First-principles data

With r2SCAN, we obtain for Ge1 O3 S1 Si1 (P1, #1) an E_mix (ref. GeSiO4 and GeSiS4, both I-4) of 39.23 meV/atom.